Simulation summary

fluorinated bixbyite In2O3(111), F areal density 3.4 × 10¹⁴ cm⁻², ligand transfer F* + AlCl(CH3)2 → CH3* + AlFCl(CH3), which hands CH3 to a top In atom (originally bonded to 3 O and 3 F; already with 1 CH3 in place of as many F), 1.78 nm² cell; r2SCAN+rVV10 (remark: not checked against measurements; the reagent may bind far more strongly at the surface's O); E_ads of the reactant prior to reaction (more negative = stronger binding) -2.37 eV
gaseous GeF(OH)2, name: fluorodihydroxogermanium; binary-encounter-Bethe (BEB) theory on G0W0 levels//ωB97X-D3(BJ) (remark: this method missed its lab check); σ_max (total electron-impact ionization) 8.09 Å²